First-principles data

DFT-PBEsol predicts that Si substituting for Ga in ZrAuGa (Pnma) (1 in 8) has an electronic DOS in a window of about ±0.4 eV centered on the Fermi energy of 0.427 states/eV per atom.
DFT (r2SCAN) predicts that substitutional In on the Ge site (InGe) in Ti4GeN3 (P63/mmc) (25% In doping) has an electronic DOS in a window of about ±0.4 eV centered on the Fermi energy of 0.421 states/eV per atom.
HISS gives WMoTiO9 (P4mm) an electronic DOS in a window of about ±0.4 eV centered on the Fermi energy of 0.142 states/eV per atom, a DOS spin polarization near E_F of -96.28 % and a maximum local spin moment of 0.697 μ_B.
DFT (LDA) predicts that substitutional Si on the C site (SiC) in GaTi2C (R3m) (1 of 7 replaced) has an electronic DOS in a window of about ±0.4 eV centered on the Fermi energy of 0.468 states/eV per atom.
vdW-DF-cx gives D019 Ir3W an electronic DOS in a window of about ±0.4 eV centered on the Fermi energy of 0.553 states/eV per atom.
optB88-vdW gives substitutional Fe on the Co site (FeCo) (next to 4 Ge and 4 Si) in Ni2Co2Ge3Si5 (Cm) (25% Fe doping) an electronic DOS in a window of about ±0.4 eV centered on the Fermi energy of 0.302 states/eV per atom.
DFT (LDA) gives Y8TeSeS6 (Immm) an electronic DOS in a window of about ±0.4 eV centered on the Fermi energy of 0.378 states/eV per atom.
DFT-PBEsol gives substitutional O on the F site (OF) in ZrFeF6 (Fm-3m) (16.7% O doping) an electronic DOS in a window of about ±0.4 eV centered on the Fermi energy of 0.089 states/eV per atom, a DOS spin polarization near E_F of -32.21 %, a net magnetic moment of the simulation cell (spin only) of 5 μ_B and a maximum local spin moment of 3.830 μ_B.
DFT (r2SCAN) predicts that a neutral O interstitial defect (O_i) in ZnPd6Co (P4/mmm) (32-atom simulation cell) has an electronic DOS in a window of about ±0.4 eV centered on the Fermi energy of 0.832 states/eV per atom, a DOS spin polarization near E_F of -25.76 % and a maximum local spin moment of 2.319 μ_B.
rMS-RPBEl gives substitutional Cu on the Ni site (CuNi) in epsilon-FeSi-type NiSi (1 of 16 replaced) (remark: doubtful: the average over energy may be far from the value at the Fermi level itself, and can even change the other way) an electronic DOS in a window of about ±0.4 eV centered on the Fermi energy of 0.370 states/eV per atom.
DFT-PBEsol gives substitutional Fe on the Mn site (Fe_Mn) in Mn4MoV (F-43m) (1 of 16 replaced) an electronic DOS in a window of about ±0.4 eV centered on the Fermi energy of 1.405 states/eV per atom.
DFT (r2SCAN) predicts that a neutral Al vacancy (VAl) (11-fold site) in Al5CoCr (P4/mmm) (28-atom simulation cell) has an electronic DOS in a window of about ±0.4 eV centered on the Fermi energy of 0.424 states/eV per atom, a DOS spin polarization near E_F of 6.55 %, a net magnetic moment of the simulation cell (spin only) of 12.9 μ_B and a maximum local spin moment of 3.003 μ_B.
DFT (LDA) predicts that substitutional Zn on the Ga site (ZnGa) (site 1 of 4) in AlGa9Mg2 (P4/mmm) (1 of 18 replaced) has an electronic DOS in a window of about ±0.4 eV centered on the Fermi energy of 0.361 states/eV per atom.
hybrid DFT (HSE06) gives substitutional Se on the P site (SeP) (site 2 of 2) in La6As2P3S (P-1) (1 of 9 replaced) an electronic DOS in a window of about ±0.4 eV centered on the Fermi energy of 0.201 states/eV per atom.
hybrid DFT (HSE06) gives a neutral N vacancy (VN) (site 3 of 6) in Al3Ga5N6As2 (P3m1) (48-atom simulation cell) an electronic DOS in a window of about ±0.4 eV centered on the Fermi energy of 0.103 states/eV per atom.
DFT-PBEsol predicts that SnGeCSi5 (P222) has an electronic DOS in a window of about ±0.4 eV centered on the Fermi energy of 0.224 states/eV per atom, a Voigt–Reuss–Hill shear modulus of 46.80 GPa, an E_Hill of 120.3 GPa, a Γ-point frequency of the computational cell's topmost phonon branch of 561.2 cm⁻¹, a ν_VRH of 0.286 and a H_V (empirical estimate) of 7.067 GPa.
HSE12s predicts that a neutral H interstitial in PdCuTe4 (P2/m) (24-atom cell) has an electronic DOS in a window of about ±0.4 eV centered on the Fermi energy of 0.434 states/eV per atom.
OFR2 predicts that substitutional Pb on the Ga site (PbGa) in GaRhMg4 (I4/mcm) (1 of 4 replaced) has an electronic DOS in a window of about ±0.4 eV centered on the Fermi energy of 0.380 states/eV per atom.
DFT (r2SCAN) predicts that CuFeAg2As2O8 (P-4) has an electronic DOS in a window of about ±0.4 eV centered on the Fermi energy of 0.174 states/eV per atom, a DOS spin polarization near E_F of -99.49 %, a maximum local spin moment of 3.609 μ_B and a mixing enthalpy with respect to I-4 AgCuAsO4 and I-4 AgFeAsO4 of -4.647 meV/atom.
DFT (r2SCAN) gives NbZr3S8 (R-3m) an electronic DOS in a window of about ±0.4 eV centered on the Fermi energy of 0.333 states/eV per atom.
DFT (r2SCAN) gives Chevrel-phase TlMo6S8 an electronic DOS in a window of about ±0.4 eV centered on the Fermi energy of 0.590 states/eV per atom.
AM05 gives Ti5N (C2/c) an electronic DOS in a window of about ±0.4 eV centered on the Fermi energy of 0.967 states/eV per atom.
r2SCAN+SOC predicts that substitutional In on the Ga site (InGa) (site 2 of 3) in Ga4CuRh3La2 (P-4m2) (1 of 16 replaced) has an electronic DOS in a window of about ±0.4 eV centered on the Fermi energy of 0.653 states/eV per atom.
DFT (LDA) gives substitutional Mn on the Mo site (MnMo) (next to 6 Ge and 4 Si) in Mo2WGe3Si3 (Cm) (1 of 6 replaced) an electronic DOS in a window of about ±0.4 eV centered on the Fermi energy of 0.232 states/eV per atom, a DOS spin polarization near E_F of 6.41 %, a net magnetic moment of the simulation cell (spin only) of 0.461 μ_B and a maximum local spin moment of 0.448 μ_B.
AM05 predicts that Mo5W2Nb (I4/mmm) has an electronic DOS in a window of about ±0.4 eV centered on the Fermi energy of 0.504 states/eV per atom.
DFT-PBEsol predicts that substitutional Rh on the Co site (RhCo) in CoIr7 (Fm-3m) (1 of 4 replaced) has an electronic DOS in a window of about ±0.4 eV centered on the Fermi energy of 1.090 states/eV per atom, a DOS spin polarization near E_F of 5.09 % and a maximum local spin moment of 1.315 μ_B.
hybrid DFT (HSE06) gives neutral Ge on the Au site (GeAu) in AuZrGe2 (P4/mmm) (32-atom simulation cell) an electronic DOS in a window of about ±0.4 eV centered on the Fermi energy of 0.377 states/eV per atom.
r2SCAN+SOC gives substitutional Hf on the Zr site (HfZr) in In3Zn3Zr2 (Pmmm) (1 of 8 replaced) an electronic DOS in a window of about ±0.4 eV centered on the Fermi energy of 0.269 states/eV per atom.
HISS gives a neutral Nb vacancy (VNb) in NbScB3 (Cmcm) (50-atom simulation cell) an electronic DOS in a window of about ±0.4 eV centered on the Fermi energy of 0.222 states/eV per atom.
LAK gives Ti3Sn (Pmmn) an electronic DOS in a window of about ±0.4 eV centered on the Fermi energy of 0.991 states/eV per atom.
mTASK gives Hf substituting for Y in Y2CoIn8 (Cmmm) (1 in 6) an electronic DOS in a window of about ±0.4 eV centered on the Fermi energy of 0.356 states/eV per atom.
r2SCAN+SOC predicts that Al3Sc5 (C2/m) has an electronic DOS in a window of about ±0.4 eV centered on the Fermi energy of 0.939 states/eV per atom.